Computed values

r²SCAN run on monoclinic HfO2 (space group P21/c), Mg on Hf's site next to interstitial H, net spin 1 μB at charge -2 and 0 μB at charge -3, in a metastable form at charge -2 (remark: one charge is never the lowest (negative U); the pair isn't bound at some charges; one vibration describes it poorly; from an extrapolated curve; such barriers missed their lab check, and real ones can be far lower) finished: Marcus capture barrier (electron capture at charge -2) = 0.01 eV
r2SCAN+rVV10 run on amorphous InGaZnO4 with 6.9 OH per nm², O atom (in F4HMoO; bonded to H and Mo, and to Ga of the surface) of the adsorbed product of the step O-MoF5* + H2O → O-MoF4(OH)* + HF (earlier: MoF6 binds at O-H and loses F as HF), coverage 0.86 per nm² (remark: one small patch, and a learned potential made the glass; the surface is metastable, as it has a lower form; the product may have lower forms) finished: bond length O-H = 0.96 Å, bond length O-Mo = 2.11 Å, bond length O-Ga (to the surface) = 1.92 Å, height above the adsorbate-free surface's top heavy atom = 0.5 Å
r2SCAN on r2SCAN+rVV10 geometries run on amorphous HfAl2O5 network, reaction Hf-O + NH3 → Hf-NH2 + H-O of one molecule with one Hf-O bond, lowest found in a search over such bonds (remark: barely checked against measurements; a learned potential made the glass; probably about 0.2 eV too low, to judge by coupled cluster on molecules; the search is unsure in glasses with a metal; the molecule may have easier ways to react; the attacked bond doesn't fully break; a higher saddle may lie on the way) finished: transition-state energy (relative to the free gas and the empty glass) = 0.24 eV
HSE06 ΔSCF run on a-HfO2/a-InGaZnO4 stack, Hf atom (bonded to 6 O at 1.98 to 2.34 Å; 2.3 Å from the defect's centre; 0.8 Å into the amorphous HfO2 from the interface) at an O vacancy (charge 0; 1.9 Å into the amorphous HfO2 from the interface) in a stack (remark: atoms' shifts narrowly missed their lab check; one small model of the interface; includes a wider rearrangement of the stack; atoms move off their sites; the carrier is trapped on other atoms nearby; the frozen core made Hf's shifts 21% too large in test molecules) finished: core-level Hf 4f binding-energy shift (relative to the mean line inside the amorphous HfO2 without the defect) = -0.46 eV
PW6B95-D3(BJ)//ωB97X-D3(BJ) run on gas-phase formation of Mo(CH3S)Cl3 and HCl from MoCl4 and CH3SH by protonolysis (remark: the same calculation in ωB97M-V missed its lab check on activation energies) finished: activation enthalpy at 298 K (from separated reactants, triplet path) = 20.4 kJ/mol
r²SCAN run on amorphous InGaZnO_x (In/Ga/Zn molar ratio 3/2/1), O atom (bonded to 2 In, 1 Ga and 1 Zn; 3.30 Å from the defect) at an O vacancy (charge 0; the missing O was bonded to 1 In, 1 Ga and 1 Zn; nearest metals In at 1.8 Å, Ga at 2.5 Å, Zn at 2.6 Å, Zn at 2.7 Å and In at 3.3 Å) (remark: such values missed their lab check; a learned potential made the glass; it may ionize in a larger cell) finished: quadrupole coupling C_Q of ¹⁷O = -2.57 MHz, field-gradient asymmetry η = 0.43
r2SCAN ΔSCF on r2SCAN+rVV10 geometries run on clean (-111) face of ZrO2 in the monoclinic phase, F atom (in F3S; bonded to S) of reacted SF4 (split into F3S (on O and Zr) and F (on Zr)), coverage 0.75 per nm² (remark: its lab check passed, but had no case like this; other products may be lower) finished: core-level F 1s binding energy (from the vacuum level of the adsorbate-free surface, calibrated to one measured line) = 692.70 eV
PBEsol run on supported Sb_3 cluster on θ-TaN(0001) terminated by a complete NH layer at the next N positions, lowest form found, unreacted with the surface (remark: the same calculation in r2SCAN+rVV10 missed its lab check; an idealized termination) finished: binding energy per atom against isolated adatoms (positive if bound) = 1.32 eV, energy to detach one atom as an isolated adatom = 1.97 eV, binding energy per atom against free atoms (positive if bound) = 2.24 eV
HSE06-D3(BJ)//r2SCAN+rVV10 run on 2×1-reconstructed Si(001) with unrebonded SB steps, otherwise H-terminated, reaction Si3H8(g) → SiH(SiH3)2* + H* (dissociative adsorption) at two neighbouring atoms of a step's edge (bare Si and bare Si), 4.73 nm² cell (remark: r2SCAN+rVV10 missed its lab check on barriers; a spin crossing wasn't calculated; its electronic state is in doubt) finished: activation barrier (from the adsorbed state) = 0.56 eV, transition-state energy (relative to the separated reactants) = -0.19 eV, reverse barrier (from an intermediate) = 2.61 eV, overall barrier (largest rise from any state to a later one) = 0.56 eV
TASK run on C_Ga near the Si3N4/GaN polar-face interfaces, 0.5 Å into the GaN from interface 1, the Ga face, (0001), of GaN against Si3N4 (remark: one site in one model; includes a wider rearrangement of the stack; the same calculation in HSE06 missed its lab check) finished: transition level above valence band of GaN (+1/-1) = 2.34 eV
RPBE//r2SCAN+rVV10 run on clean (110) face of GeO2 in the tetragonal rutile structure, etch step Cl2(g) → Cl (on 1 Ge) + Cl (on 1 O) (Cl2 breaking its Cl-Cl bond), 1.07 nm² cell (remark: not checked against measurements; sensitive to the slab's thickness) finished: activation barrier (from the adsorbed state) = 1.12 eV, transition-state energy (relative to the separated reactants) = 1.27 eV, reverse barrier = 0.90 eV, overall barrier (largest rise from any state to a later one) = 1.27 eV
r²SCAN run on titanium-doped 4H-SiC (P6_3mc) with [Ti_Si] = 7.6×10²⁰ cm⁻³ (1.56% of that sublattice), periodic array of neutral dopants, site beside 4 C (quasi-cubic), at the undoped r2SCAN lattice, site symmetry 3m, no spin-orbit coupling (remark: the same calculation in HSE06 missed its lab check; another form is close in energy, and other methods may prefer it) finished: theoretical change in the band gap on doping (between the host-like band edges) = -0.004 eV
HSE06 on r2SCAN geometries run on amorphous GaZnO_x (Ga/Zn = 2/1), Zn atom (bonded to 4 O; 3.26 Å from the defect) at an O vacancy holding one H (charge +1; as H on metal; the missing O was bonded to 2 Ga and 1 Zn; nearest metals Ga at 1.7 Å, Zn at 1.8 Å, Ga at 3.0 Å, Zn at 3.3 Å and Ga at 3.5 Å) (remark: such values missed their lab check; a learned potential made the glass) finished: quadrupole coupling C_Q of ⁶⁷Zn = 24.4 MHz
rev-vdW-DF2 run on SiO2(101) (α-cristobalite, 4.9 single silanols/nm²), band of the bend of OH bonded to Hf and Si (mixed with the Hf-O stretch of OH bonded to Hf; the lower in wavenumber of 2 such; one mode per cell) at the reacting site after the step O-Hf(C5H5)(OH)2* + H2O → O-Hf(OH)3* + CpH (earlier: HfCp(NMe2)3 binds at O-H and loses NMe2 as HNMe2, then H2O replaces the grafted group's NMe2 with OH, releasing HNMe2 (twice)), 1.6 nm² cell (remark: such values missed their lab check in r2SCAN+rVV10; the product may have lower forms; less sure, as it couples to atoms that were held) finished: harmonic wavenumber = 591 cm-1
RPBE run on Sn substituting for Au at the Σ9 (221)[1-10] symmetric tilt grain boundary in fcc Au, one Sn atom per 0.51 nm² of boundary, pulled along its normal at 0 K with the lateral lattice held, 76-site bicrystal 5.8 Å across at its narrowest with boundaries 13 Å apart (remark: not checked against measurements; usually a few % past an instability) finished: ideal tensile strength (the highest normal stress) = 5.7 GPa
PBEsol on HSE06 geometries run on amorphous ZrO2 on amorphous Al2O3, O vacancy (charge +2; 4.1 Å into the amorphous ZrO2 from the interface; nearest its centre are O at 1.6 Å, O at 1.7 Å and Zr at 2.2 Å) in a stack (remark: atoms' shifts narrowly missed their lab check; one small model of the interface; includes a wider rearrangement of the stack) finished: initial-state Zr 3d binding-energy shift caused by the defect (one atom 3.6 Å from the defect's centre, the higher in value of 2 sorts there) = 0.67 eV, initial-state O 1s binding-energy shift caused by the defect (one atom 3.6 Å from the defect's centre, the lower in value of 2 sorts there) = 0.22 eV, initial-state O 1s binding-energy shift caused by the defect (one atom 3.6 Å from the defect's centre, the higher in value of 2 sorts there) = 0.30 eV, initial-state O 1s binding-energy shift caused by the defect (mean over 2 atoms 3.7 Å from the defect's centre) = 0.21 eV